Simulation summary

| formula | symmetry | theory | signed inversion gap at the PBEsol level (positive if normal, negative if inverted) [eV] |
|---|---|---|---|
| cubic Co3Ge4Si3 | Im-3m | PBEsol with spin-orbit coupling | -0.26 |